Calculated properties

Cr₅RbS₈ [C2/m, No. 12]; HSE12s; computed E_g: 1.8 eV
Al₂NdNi [Cmcm, No. 63], -2% [001] uniaxial strain; PBEsol; density of states within about 0.2 eV of the Fermi energy: 1.615 states/eV per atom; electron spin polarization in an energy window around E_F: 59.58 %; maximum local spin moment: 3.083 Bohr magnetons; tension-positive uniaxial stress: -1.534 GPa
F₃GaNb [Pm-3m, No. 221]; r²SCAN (remark: doubtful: a missing or small moment may come from starting with too little spin, or none); density of states within about 0.4 eV of the Fermi energy: 1.132 states/eV per atom
Ag₂P₂Yb [P-3m1, No. 164], with the lattice vectors of YbZn₂P₂; MACE-MPA-0 (machine-learned potential); bulk elastic modulus: 100 GPa
AgBC₄N₄ [P-43m, No. 215]; GAM; mean atomic volume: 20 A^3/atom
ScSn₄TiZr₄ [P4/m, No. 83]; r2SCAN+SOC; density of states within about 0.2 eV of the Fermi energy: 0.887 states/eV per atom
Al₆CoCu₂Ir [P3m1, No. 156]; r²SCAN; ΔH_f: -0.5 eV per atom
Co₂MgNb [Fm-3m, No. 225]; PBEsol; mean atomic volume: 13 A^3/atom